Simulation summary

PBEsol run on PbSn4Se5 [I4/mmm], (110) surface, 6.0 Å film finished: VBM depth below vacuum = 3.99 eV
PBE run on trigonal magnesium bismuthide(11-20), 9.4 Å slab finished: specific surface energy = 0.41 J/m2
LDA run on Ce1 Fe2 Si2(101) [I4/mmm, no. 139], 7.3 Å slab (remark: doubtful) finished: density of states within about 0.2 eV of the Fermi energy = 1.122 states/eV per atom
MACE-MPA-0 (machine-learned potential) run on Co1 Cu1 N4 Sr4 [C2/m, no. 12] finished: lowest ω_opt(Γ) (< 0 if imaginary) = 90.80 cm⁻¹
PET-OMat-S (machine-learned potential) run on SnSiO4 [P-421m] finished: mean atomic volume = 10.2 Å³/atom
PET-OMAD-S (machine-learned potential) run on Pd1 Si2 Ti1 [P21/m, no. 11] (remark: doubtful: it relaxed to a cell whose proportions differ from the given one's by over 8%) finished: mean atomic volume = 14.6 Å³/atom
PBEsol run on nickel monosilicide (NiSi), (001) thin film, ~11 Å thick, outermost Ni replaced by Co finished: average nearest-neighbor distance = 2.247 angstrom, out-of-plane distance between the outermost atoms = 9.380 angstrom, shortest interatomic distance between a substituted site and the remainder of the film = 2.213 angstrom
LDA run on Au1 Sc1 Si1 [P-6m2, no. 187], scandium-site titanium (site 1 of 2), 25% Ti doping finished: density of states within about 0.4 eV of the Fermi energy = 0.360 states/eV per atom
WC run on WC-type vanadium nitride(11-20), 6.8 Å slab finished: density of states within about 0.2 eV of the Fermi energy = 0.659 states/eV per atom
PBEsol run on titanium dioxide (TiO2) [Pnma, no. 62], (001) surface, 18.1 Å slab finished: average nearest-neighbor distance = 1.832 angstrom, distance between the top and bottom atomic planes of the slab = 16.80 angstrom, shortest interatomic distance = 1.773 angstrom
PBE+D3(BJ) run on wurtzite zinc selenide(10-10) [P63mc, no. 186], 13.8 Å slab finished: specific surface energy = 0.56 J/m2; vs experiment: ZnSe (F-43m): surface energy = 0.6 J/m² ((110) face, fracture energy, fracture experiments)
RPBE run on TaSiC2 [R3m], (11-20) surface, 9.6 Å film (remark: doubtful: it includes the strain energy of another functional's geometry) finished: specific surface energy = 1.62 J/m2